DFT results

Compound & System & Functional & Remark & Solute binding energy relative to an interstitial site in bulk Mo, negative if bound [eV] \\
\hline
H at the bcc Mo Σ9 (221)[1-10] symmetric tilt GB & most stable interstitial site, one solute atom per 0.89 nm² & r2SCAN meta-GGA & this method missed its lab check & -0.89 \\